Simulation summary

formula; theory; remark; pKa value at 25 °C
aqueous equilibrium [Hf(H2O)8]⁴⁺ ⇌ [Hf(OH)(H2O)7]³⁺ + H⁺; DLPNO-CCSD(T)/CBS//B3LYP-D4 plus ωB97M-V/SMD solvation with no outer waters and a literature proton hydration energy; "the same calculation in ωB97M-V/SMD missed its lab check; the method's mean absolute error on like measurements is 4.4 log units"; -7.9